{"formula": "CsK3Se6", "sg": "Cm", "xc": "GGA-PBEsol", "mean distance from Se to its nearest neighbour [Å]": 2.411}